MS0 run on MnFe2Ni(11-20) surface (P3m1), thickness t = 7.3 Å finished: work function φ = 3.9 eV